Computed values

* Ni(C2H5)Cl(ads) → Ni(C2H4)Cl(ads) + H(ads) on the Ni(111) surface: rev-vdW-DF2 C-H bond length in the transition state (breaking bond) 1.41 Å, imaginary frequency of the transition state (magnitude, rigid slab) 633 cm^-1, net Bader charge of the adsorbate at the transition state -0.44 e, zero-point energy correction to the forward activation energy -0.13 eV
* AlN, S-Zr pair (S_N–Zr_Al), charge -1, spin 1/2, about C1 symmetry, nucleus: S with 3 Al at 2.18 to 2.19 Å and 1 Zr at 2.42 Å, part of the defect, 2.42 Å from the atom with the most spin: DD-PBE0 on HSE06 geometries (remark: the ground state is unsure; the isotropic part lacks core polarization) A_iso(³³S) -10.6 MHz, anisotropic ³³S hyperfine parameter b (A∥ = a + 2b) -0.34 MHz
* gas-phase dissociative electron attachment e⁻ + PMe2(OiPr) → PMe2 + OiPr⁻: CCSD(T)//ωB97X-D3(BJ) (remark: not checked against measurements) thermochemical onset at 0 K 1.92 eV
* Al_Ga + F near the interface of amorphous HfO2 on amorphous InGaZnO4, 6.4 Å into the amorphous InGaZnO4 from interface 1: hybrid DFT (HSE06) (remark: one site in one model; not checked against measurements) ΔE of the passivation reaction with F2 molecules as reference, EF = midgap of a-InGaZnO4 (ΔE < 0 exothermic) -1.49 eV, energy change on passivation from HF, evolving 1/2 H2, with the Fermi level at midgap of amorphous InGaZnO4 (exothermic < 0) 1.41 eV